Crystal, Space group, Case, Method, Remark, Result
Mo on Al's site near the interface of amorphous Al2O3 on monolayer MoS2, -, "2.9 Å into the amorphous Al2O3 from interface 1, at a site bonded to 4 O", HISS, one site in one model; shallow levels aren't counted, charge state of lowest formation energy for EF at the MoS2 monolayer VBM 2 e; stable defect charge at EC − EF = 0 in 1L MoS2 1 e
reaction Zr(CH3)Cp2* → Zr(CH3)(Cp)* + (Cp)* on Al-terminated D023-ZrAl3(110), -, -, RPBE//rev-vdW-DF2, "the barrier may be far too high, as the path may not begin at the reactant's lowest pose", activation energy from the adsorbed reactant 0.98 eV
N-vacancy defect near the interface between Al2SiO5 and GaN(0001), -, "3.5 Å into the GaN from interface 2, the N face, (000-1), of GaN against Al2SiO5, at a site bonded to 4 Ga", HISS, one site in one model; a metastable level in HSE06; not converged with the cell's size; an unsure charge correction; the same calculation in HSE06 missed its lab check, "ε(+3/+2) − E_VBM, GaN 1.77 eV; ε(+2/+1) − E_VBM, GaN 1.52 eV"
monoclinic HfO2, "P2_1/c, #14", "F-Nb pair (F_i–Nb_Hf), in its lowest form at each charge", HSE06, the supercell may bias an open shell's anisotropy; not checked against measurements, "change in charged-state formation energy at EF = VBM, q = -1, hydrostatic ΔV/V = -1.5% 39 meV; change in charged-state formation energy at EF = VBM, q = -1, hydrostatic ΔV/V = +1.5% -16 meV; change in defect formation energy at -2% biaxial strain in the (001) plane for charge state -1, with the Fermi level at the VBM -8 meV; ΔEf (q = -1, EF = E_VBM) at -1% strain under uniaxial stress along [100] 3 meV; ΔEf (q = -1, EF = E_VBM) at +1% strain under uniaxial stress along [100] -16 meV"
gaseous HfFCl, -, name: chlorofluorohafnium, G0W0@ωB97X-D3(BJ)//ωB97X-D3(BJ), not checked against measurements, "BE of occupied level 1 (levels counted from the highest, degeneracies grouped) 7.8 eV; BE of occupied level 2 (levels counted from the highest, degeneracies grouped) 12.4 eV; BE of occupied level 3 (levels counted from the highest, degeneracies grouped) 13.2 eV; BE of occupied level 4 (levels counted from the highest, degeneracies grouped) 15.2 eV; BE of occupied level 5 (levels counted from the highest, degeneracies grouped) 15.9 eV; BE of occupied level 6 (levels counted from the highest, degeneracies grouped) 24.7 eV"
beta-Si3N4, "P6_3/m, #176", "O-B pair (O_N–B_Si), on the N site with 3 Si neighbours at a mean 1.74 Å, net spin 1 μB at charge -1 and 0 μB at charge -2, in a metastable form at charge -2", HISS, one charge is never the lowest (negative U); the pair isn't bound at some charges; such values missed their lab check, "vertical optical ionization energy, electron to the conduction band, initial charge state -2 2.58 eV; vertical PL energy, valence band hole captured by the defect at q = -2 4.04 eV"
h-BN, "P6_3/mmc, #194", "B-Al pair (B_N–Al_B), at the measured lattice, charge +3, spin 1/2, about Cs symmetry, nucleus: B with 2 N at 1.40 to 1.43 Å, 3.01 Å from the atom with the most spin, mean of 2 alike", r2SCAN on HSE06 geometries, -, nuclear quadrupole coupling constant of ¹¹B -3.57 MHz; spin-up minus spin-down electron count in the atom's Voronoi cell 0.040 electrons
diamond-cubic Ge, Fd-3m, "N on Ge's site next to interstitial O, at the measured lattice, charge 0, spin 1/2, about C1 symmetry, nucleus: N with 3 Ge at 1.92 to 1.97 Å, part of the defect, 3.03 Å from the atom with the most spin", PBEsol on HSE06 geometries, -, isotropic ¹⁴N hfcc 40.4 MHz; ¹⁴N anisotropic hyperfine constant b (A∥ = a + 2b) 2.97 MHz; e²Qq/h (¹⁴N) -3.16 MHz; spin-up minus spin-down electron count in the atom's Voronoi cell 0.085 electrons
1:1 complex formation in water (B(C2H3O2)(OH)2 + C2H4O2 ⇄ B(C2H3O2)2(OH)(H2O)), -, "ligand, in any protonation state: acetate", PBE0-D3(BJ)/SMD//B3LYP-D4 with 12 explicit outer waters, "not checked against measurements, and ωB97M-V/SMD's mean absolute error on binding constants is 2.5 log units", log10(Keq) at T = 25 °C 0.5
t-phase ZrO2 (space group P42/nmc) with 3.12 cation% Sr and 6.25 cation% Ta, -, "stress-free, one quasi-random Zr29Ta2SrO64 cell", HSE06 on r2SCAN+rVV10 geometries, the same calculation in r2SCAN+rVV10 missed its lab check, "energy difference from the polar Pca2_1 phase, E − E(Pca2_1) 25.3 meV per formula unit"
amorphous In-Zn oxide (In:Zn = 5:1), -, "O atom (of a hydroxyl; neighbours In at 2.14 Å (which has 4 O), In at 2.20 Å (5 O), In at 2.58 Å (6 O); H at 1.002 Å; 1.0 Å from the defect) at an O vacancy holding two H (charge +2; as one H on metal and a hydroxyl; the missing O was bonded to 3 In; nearest metals In at 1.9 Å, In at 2.2 Å, In at 2.7 Å, In at 3.1 Å and In at 3.3 Å)", HSE06 on r2SCAN geometries, such values missed their lab check; a learned potential made the glass, C_Q(¹⁷O) -3.74 MHz; electric field gradient asymmetry parameter 0.55
the aqueous cleavage of the Si-O bond of Si(C6H5)(OH)2-OSiH3 (a cluster model of a low-k film or a silane's monolayer) by HF, -, "3 further explicit waters, etchant at 1 mol/L, associative path", ωB97M-V/SMD//B3LYP-D4, this method missed its lab check, "ΔGRC relative to isolated reactants (T = 25 °C) 12.5 kJ/mol; Gibbs free energy of the first transition state (Si-F bond formation) relative to the separated reactants at 25 °C 52.4 kJ/mol; Gibbs energy change from the separated reactants to the first intermediate (adduct) at 25 °C 44.4 kJ/mol; G_rel of intermediate 2 (adduct, 25 °C, reference: reactants at infinite separation) 36.7 kJ/mol; ΔG(separated reactants → Si-O cleavage TS3) at 25 °C 39.1 kJ/mol; G(product complex) − G(separated reactants) at 25 °C 7.6 kJ/mol"